{"compound": "Ag4Sr4TeS3Br4", "space_group": "I4mm", "method": "TPSSh", "calculated electronic band gap [eV]": 1.5}